Calculated properties

Q: What does harmonic transition-state theory on rev-vdW-DF2 give for the reaction Si2H6* → SiH3SiH2* + H* on Si-terminated MnP-type RhSi(011) (axes b < a < c) precovered with 4.4 CH2CHCH2 per nm² (1.58 nm² cell) (remark: this method missed its lab check on clean surfaces' barriers; the layer rearranges into a higher form than its reference, and a lower one may exist; the barrier may be too high, as the path starts above the reactants' lowest state; the saddle is mainly another motion than the bond's breaking)?
A: The log10 of the backward rate constant in site⁻¹ s⁻¹ at 300 °C and unit coverages is -5.1.

Q: What does harmonic transition-state theory on r²SCAN+rVV10//rev-vdW-DF2 give for the Al(C2H5)3F* + RuF4* → Al(C2H5)2F* + Ru(C2H5)F4* step on the (110) surface of RuAl with mixed Al/Ru termination (remark: the same calculation in rev-vdW-DF2 missed its lab check on barriers; the barrier may be far too high, as the path may not begin at the reactant's lowest pose; the path's real top is probably higher; only an estimate, as no saddle converged; the slab's lower magnetic state isn't used; further bonds break past the saddle)?
A: The log10 of the backward rate constant in site⁻¹ s⁻¹ at 300 °C and unit coverages is -3.9.

Task: estimate the harmonic transition-state theory on optB88-vdW//rev-vdW-DF2 result for WCl_ad → W_ad + Cl_ad on WSi2(112) (tetragonal, Si termination, preadsorbed I at 4.8 nm⁻²) (1.24 nm² cell) (remark: the same calculation in rev-vdW-DF2 missed its lab check on clean surfaces' barriers; the surface itself rearranges; the layer rearranges into a higher form than its reference, and a lower one may exist; the saddle has no imaginary mode on a rigid slab).
Answer: log10 of the backward rate constant in site⁻¹ s⁻¹ at 300 °C and unit coverages 9.9

Task: estimate the harmonic transition-state theory on rev-vdW-DF2 result for BH3* → BH2* + H* on Ir(111) already carrying 7.8 × 10¹⁴ Cl adatoms/cm² (1.03 nm² cell) (remark: this method missed its lab check on clean surfaces' barriers; the layer rearranges into a higher form than its reference, and a lower one may exist; an adsorbed state may be short-lived; the search may have missed a lower arrangement of the layer; the saddle is mainly another motion than the bond's breaking; further bonds break past the saddle).
Answer: log10 of the backward rate constant in site⁻¹ s⁻¹ at 300 °C and unit coverages 13.1

Q: What does harmonic transition-state theory on optB88-vdW//rev-vdW-DF2 give for the reaction HCOOH* → CHOH* + O* on Ru(0001) precovered with 2.9 tmm per nm² (1.02 nm² cell, tmm: trimethylenemethane) (remark: the same calculation in rev-vdW-DF2 missed its lab check on clean surfaces' barriers; an adsorbed state may be short-lived; the barrier may be too high, as the path starts above the reactants' lowest state)?
A: The log10 of the backward rate constant in site⁻¹ s⁻¹ at 300 °C and unit coverages is 3.0.

Q: What does harmonic transition-state theory on rev-vdW-DF2 give for the SiH3SiHSiH3–H bond-breaking step Si3H8* → SiH3SiHSiH3* + H* on Si-terminated NbSi2(10-12) with 7.8 CH3 nm⁻² preadsorbed (1.53 nm² cell) (remark: this method missed its lab check on clean surfaces' barriers; the surface itself rearranges; the layer rearranges into a higher form than its reference, and a lower one may exist; an adsorbed state may be short-lived; the barrier may be too high, as the path starts above the reactants' lowest state; may include a further rebuilding of the surface)?
A: The log10 of the backward rate constant in site⁻¹ s⁻¹ at 300 °C and unit coverages is 5.0.

Task: estimate the harmonic transition-state theory on RPBE//rev-vdW-DF2 result for the decomposition of surface-bound N2O to surface-bound N2 and O on Rh(111) with 3.0 coadsorbed CH2CHCH2 per nm² (1.01 nm² cell) (remark: no saddle was found on the path).
Answer: log10 of the backward rate constant in site⁻¹ s⁻¹ at 300 °C and unit coverages -7.6 and log10 γ (reaction probability per gas-phase collision with the surface, no blocking by the layer, 300 °C) -7.0

Task: estimate the harmonic transition-state theory on RPBE//rev-vdW-DF2 result for the elementary step *H2O2 → 2 *OH on Mo(110) in the presence of 4.5 preadsorbed N(CH3)2 species per nm² (1.12 nm² cell) (remark: the layer rearranges into a higher form than its reference, and a lower one may exist; only an estimate, as no saddle converged).
Answer: log10 of the backward rate constant in site⁻¹ s⁻¹ at 300 °C and unit coverages -24.8

Q: What does harmonic transition-state theory on optB88-vdW//rev-vdW-DF2 give for the elementary step NH3* + F* → NH2* + HF* on Pt(111) (remark: the same calculation in rev-vdW-DF2 missed its lab check on barriers)?
A: The log10 of the backward rate constant in site⁻¹ s⁻¹ at 300 °C and unit coverages is 8.1.